Computed values

| Crystal | Case | Method | Wiberg bond order (WBO) of the molybdenum–oxygen bond to the leaving group | IAO partial charge of the central Mo [e] | Intrinsic atomic orbital (IAO) charge of the departing oxygen [e] |
|---|---|---|---|---|---|
| third saddle point along the reaction coordinate for Mo–O cleavage by HF2⁻ in water (MoO3 modeled as a MoO2(OH)-OMoO2OH cluster) | 2 further explicit waters, etchant at 1 mol/L, a path on which the metal first binds the new group; at this point: H transfer | ωB97M-V/SMD//B3LYP-D4 | 0.50 | 1.97 | -0.84 |
| first-order saddle point in the aqueous H3O⁺ acid hydrolysis of the Mo-O bond of the MoO2(OH)-OMoO2OH cluster modelling MoO3 | 4 further explicit waters, etchant at 1 mol/L, hydrolysis; at this point: Mo-O breaks | ωB97M-V/SMD//B3LYP-D4 | 0.04 | 1.92 | -0.58 |